Calculated properties

As1 Hg2 Mg1 P1 [P3m1, no. 156] / PET-MAD-S 1.6 (machine-learned potential) / atomic volume: 22.0 Å³/atom
Mn1 Pd1 Pt1 Ru1 [Pmmm, no. 47] / MACE-MPA-0 (machine-learned potential) (remark: not the ground state) / ΔH_f: -0.09 eV per atom